Calculated properties

Compound & Space group & Functional & Remark & Mixing enthalpy with respect to Cm CdGeP2 and Cm CdGeAs2 [meV/atom] \\
\hline
CdGeAsP & P1 & optB88-vdW & doubtful: it includes the strain energy of another functional's geometry & 3.361 \\